Within HSE06-D3(BJ)//r2SCAN+rVV10, the etch step (*Si)2(*SiH)SiCl + HF(g) → (*Si)2SiClF + *SiH2 (HF breaking the Si-Si dimer bond) on hydrogen-passivated Si(100)-2×1 surface with one hydrogen atom on each dimer atom (1.18 nm² supercell) (remark: not checked against measurements) is found to have a binding energy of the reactant to the surface (negative if bound) of -0.30 eV and a reaction energy ΔEr (product relative to isolated reactants) of -1.12 eV.

Within rev-vdW-DF2//r2SCAN+rVV10, the reaction O-Ru(C5H5)(CO)2* + H2O → O-Ru(OH)(CO)2* + CpH (co-reactant's ligand exchange; following O-H* + RuCpEt(CO)2 → O-Ru(C5H5)(CO)2* + C2H6; the grafted Ru is bonded to one O of the surface) on low-cristobalite SiO2(101) with 4.9 single silanol groups per square nanometre (surface cell area 1.63 nm²) (remark: not checked against measurements) is found to have a binding energy before reaction (negative if bound) of -0.63 eV, a net reaction energy including product desorption, from separated reactants to separated products of 2.26 eV, a best-site reaction energy including product desorption, from separated reactants to separated products (best of the sites found) of 1.50 eV, a product-complex energy relative to the separated reactants (products adsorbed, not yet desorbed) of 0.59 eV and a product desorption energy of 1.67 eV.

The etch step (*Ge)(*GeF)(*Si)SiF + HF(g) → (*Ge)(*Si)SiF2 + *GeHF (HF breaking the Si-Ge dimer bond) on Si0.5Ge0.5(100)-(2×1) with its dimer atoms each bearing one F (one Si at the site coordinated before the step to F at 1.59 Å, Si at 2.36 Å and Ge at 2.39 and 2.47 Å, 1.22 nm² simulation cell) was studied in ωB97M-V//r2SCAN+rVV10 (remark: not checked against measurements; one random arrangement of the alloy), where its initial-state adsorption energy E_ads (negative values indicate binding) equals -0.47 eV and its ΔE from the separated reactants to the product equals -1.86 eV.